{"formula": "SiF3CH3 adsorbed on the Mo (110) facet", "xc": "rev-vdW-DF2", "remark": "this method missed its lab check on binding energies", "ΔG_ads (harmonic approximation, 200 °C, 10 Pa) [eV]": 0.81, "ΔG_ads (harmonic approximation, 300 °C, 10 Pa) [eV]": 1.03, "ΔG_ads (harmonic approximation, 400 °C, 10 Pa) [eV]": 1.25}
{"formula": "amorphous SiO2 with 4.1 OH/nm²", "case": "MoF6 adsorbed on a full inhibitor layer of acetic acid (bound by AcOH + OH* → C2H3O2* + H2O; 3.4 per nm²), less one molecule per cell,, 1.45 nm² supercell, gas pressure 10 Pa", "xc": "transition-state theory on r2SCAN+rVV10", "remark": "not checked against measurements; one patch of a glass that a learned potential made; the slab has a lower form; with estimated vibrations", "common logarithm of the fraction of sites occupied by the intact molecule at equilibrium at 400 °C, disregarding reactions": -10.1}
{"formula": "one Ir atom on free-standing monolayer 1T-TiS2 with one S vacancy in the upper face", "case": "at the transition state for passing through", "xc": "r2SCAN+rVV10", "distortion energy of the sheet [eV]": 2.60}
{"formula": "low-density non-crystalline InGaZnO4 (mass density 5.53 g/cm³)", "case": "O atom (bonded to 1 In, 1 Ga and 2 Zn; 2.70 Å from the defect) at an O vacancy holding one H (charge -1; as H on metal; the missing O was bonded to 2 In, 1 Ga and 1 Zn; nearest metals Zn at 1.6 Å, In at 2.0 Å, In at 2.7 Å, Ga at 3.3 Å and Zn at 3.4 Å)", "xc": "HSE06 on r2SCAN geometries", "remark": "such values missed their lab check; a learned potential made the glass; metals trap two of the electrons, and in HSE06 such forms are almost never as stable as charge +1; includes a lasting rearrangement of the glass", "¹⁷O quadrupole coupling C_Q (eQV_zz/h) [MHz]": -3.93}
{"formula": "gaseous Si(CH2)(CH3)3", "xc": "ωB97M-V//ωB97X-D3(BJ)", "2S + 1 of the lowest-energy spin state": 2}
{"formula": "third transition state in the aqueous cleavage of the Si-N bond of Si(NH2)3-N(CH3)SiH3 (a cluster model of SiCN) by water", "case": "3 further explicit waters, in pure water, associative path; at this point: H transfer", "xc": "B3LYP-D4/C-PCM", "length of the Si–N bond to the leaving group [Å]": 1.930, "imaginary frequency magnitude [cm-1]": 1011}
{"formula": "Langmuir–Hinshelwood reaction of H2O* with O* giving 2 OH* on Al/Rh-terminated RhAl(110)", "xc": "r2SCAN+rVV10//rev-vdW-DF2", "remark": "the same calculation in rev-vdW-DF2 missed its lab check", "activation energy relative to the separately adsorbed reactants [eV]": 0.34}
{"formula": "the gas-phase reaction Te(tBu)2 → TeH(tBu) + Me2C=CH2", "xc": "PBE0-D3(BJ)", "remark": "not checked against measurements", "ΔrH(298 K) [kJ/mol]": 80.1, "ΔS(298 K, 1 bar) for the reaction [J/(mol K)]": 191}
{"formula": "gaseous Ni(MeCp)H⁺", "case": "doublet, cation of: hydrido(methylcyclopentadienyl)nickel", "xc": "ωB97X-D3(BJ)", "Hirshfeld atomic charge of Ni [e]": 0.43, "Hirshfeld charge of the methylcyclopentadienyl group [e]": 0.58, "Hirshfeld charge of the monatomic H ligand on the Ni center [e]": -0.01, "Hirshfeld spin population on the Ni atom": 0.86, "methylcyclopentadienyl Hirshfeld spin population": 0.16, "Hirshfeld spin population on the terminal H atom bonded to the central Ni": -0.02}
{"formula": "clean Ru(0001) surface", "case": "reaction RuO4 → RuO3* + O* at a full inhibitor layer of pivalic acid (bound by tBuCOOH → C5H9O2* + ½ H2; 3.8 per nm²), simulation cell cross-section 1.57 nm²", "xc": "optB88-vdW//r2SCAN+rVV10", "remark": "not checked against measurements; the inhibitors move aside, over an unknown barrier", "energy change of reaction from isolated reactants to adsorbed products [eV]": -4.93}
{"formula": "hydroxylated (-111) face of monoclinic-phase HfO2 bearing 2.3 terminal and 2.3 bridging OH groups per square nanometer", "case": "O atom (in C3H9HfO3; bonded to C and Hf) of the adsorbed product of the step O-H* + Hf(OMe)4 → O-Hf(OMe)3* + MeOH, adsorbed at an areal density of 0.76/nm²", "xc": "r2SCAN+rVV10", "remark": "the product may have lower forms", "interatomic distance between bonded O and C atoms [Å]": 1.39, "interatomic distance between bonded O and Hf atoms [Å]": 1.93, "height above the topmost non-hydrogen atom of the adsorbate-free surface [Å]": 2.7}
{"formula": "HfO2/Si(001) stack", "case": "Hf atom (bonded to 6 O at 2.01 to 2.11 Å; 6.9 Å into the amorphous HfO2 from the interface) in a stack", "xc": "r2SCAN ΔSCF on HSE06 geometries", "remark": "atoms' shifts narrowly missed their lab check; one small model of the interface; the frozen core made Hf's shifts 21% too large in test molecules", "Hf 4f binding energy shift relative to the average inside the amorphous HfO2 [eV]": -0.44}
{"formula": "gas-phase reaction NiBr2 + NH3 → NiBr(NH2) + HBr", "xc": "r2SCAN-D4//PBE0-D3(BJ)", "remark": "not checked against measurements; the saddle lies below the separated products; the barrier from the reactants' complex may be much higher", "enthalpy of activation, ΔH‡, at T = 298 K for a single step, with separated reactants as the zero of enthalpy [kJ/mol]": 74.7}
{"formula": "Ga vacancy containing extra H near the interface of amorphous Al2O3 on amorphous InGa3Zn2O8", "case": "a-InGa3Zn2O8 side of interface 1, d = 2.2 Å", "xc": "DFT (r2SCAN)", "remark": "one site in one model; includes a wider rearrangement of the stack; not checked against measurements", "dissociation energy for release of a free H atom, defect charge q = +1 in both initial and final states [eV]": 4.71, "dissociation energy for release of a free H atom, defect charge q = 0 in both initial and final states [eV]": 4.49}
{"formula": "AlH(N(CH3)2)2 on the Al/Ni-terminated NiAl(110) surface", "xc": "rev-vdW-DF2", "intra-adsorbate Al–H bond length [Å]": 1.82}
{"formula": "gaseous W(C6H6)", "case": "name: (benzene)tungsten", "xc": "ωB97M-V//ωB97X-D3(BJ)", "remark": "a ground state's spin is unsure", "energy of the relaxed cation relative to the cation at the neutral geometry [eV]": -0.02, "ΔE for anion relaxation from the neutral equilibrium structure [eV]": 0.00}